Simulation summary

We ran DFT-HSE06 on a random alloy of CuAlTe0.208Se1.792 (I-42d) and found that its calculated band gap is 2.22 eV.